Computed values

non-crystalline BSiAlON (14.9 at.% B, 13.7 at.% Si, 12.9 at.% Al, 37.5 at.% O and 21.1 at.% N) by DFT (r2SCAN) (remark: a learned potential made the glass) → ε(0) 6.477